With DFT-r2SCAN, we obtain for K2EuSi4O10 (P-1) a closest Si–O contact distance of 1.58 Å, a closest Eu–O contact distance of 2.36 Å and a closest K–O contact distance of 2.62 Å. With r2SCAN+U, we obtain for Cr2 O6 U1 (P$\bar{3}$1m, trigonal) an O quadrupolar coupling constant C$_Q$ (absolute value) of 3.16 MHz and a highest ν$_{NQR}$(O) of 0.908 MHz. Calculations on ZnMn2Cl6 (C2/c) with r2SCAN+U+rVV10 yield a mean Bader charge on zinc atoms of 1.19 e, a mean Bader charge on manganese atoms of 1.45 e and a mean Bader charge on chlorine atoms of -0.68 e. Calculations on AgAsF6 (P-31c) with DFT-r2SCAN yield an electron band mass of 0.62 m0.